optB88-vdW//rev-vdW-DF2 predicts that the reaction HfCl4(g) + Si3H8(g) → HfSi(s) + 2 SiCl2(g) + 4 H2(g) (remark: this method missed its lab check, putting depositions too far uphill) has a reaction energy without zero-point or thermal corrections of 3.50 eV, a reaction free energy ΔG(T = 200 °C, p_i = 1 bar for each gas) of 1.09 eV, a reaction free energy ΔG(T = 300 °C, p_i = 1 bar for each gas) of 0.64 eV and a reaction free energy ΔG(T = 400 °C, p_i = 1 bar for each gas) of 0.19 eV.
RPBE//rev-vdW-DF2 predicts that the reaction Ir(C2H4)2Cp(g) + 9/8 NH3(g) → Ir(s) + 7/8 CpH(g) + 7/4 C2H4(g) + 9/8 HCN(g) + 3/2 H2(g) (remark: this method missed its lab check, putting depositions too far uphill) has a reaction energy without zero-point or thermal corrections of 1.85 eV, a reaction free energy ΔG(T = 200 °C, p_i = 1 bar for each gas) of -0.84 eV, a reaction free energy ΔG(T = 300 °C, p_i = 1 bar for each gas) of -1.30 eV and a reaction free energy ΔG(T = 400 °C, p_i = 1 bar for each gas) of -1.76 eV.
rev-vdW-DF2 predicts that the reaction Cu(hfac)(cod)(g) + 8/3 NH3(g) → Cu(s) + cod(g) + 3/2 C2H2(g) + 2 CO(g) + 4/3 N2(g) + 6 HF(g) (cod: 1,5-cyclooctadiene, hfac: hexafluoroacetylacetonate) (remark: this method missed its lab check, putting depositions too far uphill) has a reaction energy without zero-point or thermal corrections of 4.74 eV, a reaction free energy ΔG(T = 200 °C, p_i = 1 bar for each gas) of -1.98 eV, a reaction free energy ΔG(T = 300 °C, p_i = 1 bar for each gas) of -3.24 eV and a reaction free energy ΔG(T = 400 °C, p_i = 1 bar for each gas) of -4.50 eV.
rev-vdW-DF2 gives the overall reaction Co(CO)4(g) + 6 SiH2Cl2(g) = CoSi2(s) + 4 SiHCl3(g) + 4 CO(g) + 4 H2(g) (remark: this method missed its lab check, putting depositions too far uphill) a reaction energy without zero-point or thermal corrections of 0.44 eV, a reaction free energy ΔG(T = 200 °C, p_i = 1 bar for each gas) of -2.45 eV, a reaction free energy ΔG(T = 300 °C, p_i = 1 bar for each gas) of -2.97 eV and a reaction free energy ΔG(T = 400 °C, p_i = 1 bar for each gas) of -3.51 eV.